Calculated properties

tetragonal La₂YNi (#99) by DFT-PBEsol → volume 26.6 Å³ per atom
alpha-RuI₃ (#148), sheet, 3-layer by rVV10 → density of states within about 0.2 eV of the Fermi level 1.188 states/eV per atom
tetragonal AuCu₃Al₂(001) (#141), slab thickness = 5.7 Å by PET-OMat-S (machine-learned potential) → surface energy 1.49 J/m²
Ga4B3P7 (Cm), neutral P vacancy (site 2 of 7), 42-atom cell by DFT-PBEsol → net spin moment of the cell 0.994 μB, largest spin moment on one atom 0.161 μB
tetragonal Sr₂PtZn₃Ge₄ (#115), neutral missing Ge atom (site 1 of 3), supercell of 30 atoms by DFT-PBEsol → density of states within about 0.4 eV of the Fermi level 0.340 states/eV per atom
orthorhombic Pd₆CuAl₂(001) (#69), slab thickness = 6.1 Å by DFT (LDA) → density of states within about 0.2 eV of the Fermi level 0.424 states/eV per atom
cubic Zr₂Ir₆B(111) (#225), slab thickness = 18.6 Å by MACE-MPA-0 (machine-learned potential) → surface energy 2.36 J/m²
tetragonal Ta₂S (#129), sheet, 2-layer by r²SCAN+D3(BJ) → cleavage energy 0.97 J/m²
Ni₂Ga₂Al, (11-20) film, thickness t ≈ 8 Å (ordered-cell indices) by DFT (LDA) → work function 4.83 eV
Mg2Zn3SSe4 (Cm) by DFT-PBEsol → lowest optical phonon at the zone centre (negative if imaginary) 46.14 cm⁻¹
rhombohedral Rb₂CdSnCl₆ (#148) by r²SCAN+rVV10 → mean electron effective mass 0.40 electron masses
VW8 (I4/mmm) by PET-OMat-S (machine-learned potential) → volume 15.9 Å³ per atom
WMoS3Se (Cm), neutral Mo interstitial, 36-atom cell, from the pure elements by HSE06+D3(BJ) (remark: doubtful: it includes the strain energy of another functional's geometry) → formation energy 3.60 eV
orthorhombic TiCo₅ (#65) by MACE-MPA-0 (machine-learned potential) → shear modulus (Hill average) 80.47 GPa, Young's modulus (Hill average) 208.7 GPa, Poisson's ratio (Hill average) 0.297, longitudinal speed of sound in a polycrystal 5.825 km/s, transverse speed of sound in a polycrystal 3.132 km/s, elastic Debye temperature 460.5 K
triclinic CsVSSe₂(010) (#2), slab thickness = 19.7 Å by DFT-r2SCAN → net magnetic moment 0.27 μB per atom
hexagonal Mg₂PdAl(0001) (#194), slab thickness = 4.3 Å by mBEEF (remark: doubtful: it includes the strain energy of another functional's geometry) → surface energy 0.90 J/m²
HgTl2SnI4 (C2/m), (010) surface, 11.6 Å film by DFT-HSE06 → electron affinity 3.36 eV
Sc4Ga3Ge (Pmm2), Sn substituting for Ga (site 1 of 3), 1 in 12 by PET-OMAD-S (machine-learned potential) → substitution energy -0.03 eV
monoclinic Bi₃InSb₂Te₉ (#8), sheet, 2-layer by HSEsol+SOC (remark: doubtful) → electron affinity 4.98 eV
orthorhombic Pt₂B(010) (#58), slab thickness = 8.4 Å by vdW-DF3-opt1 → calculated band gap 0.00 eV
tetragonal Cu₂MnGaSe₄ (#121), neutral missing Mn atom, supercell of 32 atoms by PBEsol+DMFT → largest lasting moment of a d shell in the paramagnet 4.294 μB, largest instantaneous moment of a d shell 4.360 μB
tetragonal Mg₂ZnO₃(100) (#129), slab thickness = 9.0 Å by DFT-r2SCAN → electron affinity 3.16 eV
orthorhombic Pt₂NiCu₉ (#65), neutral missing Cu atom (site 3 of 4), relative to the pure elements, supercell of 24 atoms by rMS-RPBEl (remark: doubtful: it includes the strain energy of another functional's geometry) → formation energy 1.53 eV
tetragonal Mn₂Fe₅Ni₇ (#123), substitutional Co on the Ni site (site 1 of 4), x_Co = 7.14% by DFT-PBEsol → density of states within about 0.4 eV of the Fermi level 1.040 states/eV per atom, spin polarisation near the Fermi level 3.60 %, net spin moment of the cell 36.22 μB, largest spin moment on one atom 2.539 μB
C15 TiCr₂, substitutional Sb on the Cr site, 1 in every 16 substituted by DFT (LDA) (remark: doubtful: it includes the strain energy of another functional's geometry) → substitution energy 0.42 eV
TaNbP2 (C2), neutral Ta vacancy (site 2 of 2), 36-atom cell by DFT-HSE06 → calculated gap between filled and empty levels 0.000 eV
triclinic In₅Al₂SiSb₆ (#1), dopants far apart by DFT-r2SCAN → calculated widest gap near the Fermi level 0.702 eV, calculated gap between filled and empty levels 0.000 eV
AlB2-type TiB₂ (#191) by DFT-r2SCAN → lattice constant a 3.025 Å, lattice constant c 3.222 Å [observed: a = 3.028, c = 3.228 Å]
La4Ni4FeRu3Al8 (I-42m) by DFT-PBEsol → formation energy -0.44 eV per atom
rhombohedral Sc₃Hf₅N₈ (#166) by HLE17 → density of states within about 0.4 eV of the Fermi level 0.285 states/eV per atom
monoclinic Mo₂W₂ReS₉Te (#8) by HSE06+D3(BJ) → largest spin moment on one atom 0.682 μB, energy of mixing from Mo4ReS9Te and W4ReS9Te in the Cm structure 1.014 meV/atom
Hg3Zn5S8 (Pm), neutral S vacancy (site 7 of 8), 32-atom cell by DFT-r2SCAN → mean outward shift of the defect site's first shell of neighbours -0.097 Å, largest shift of a host atom 1.662 Å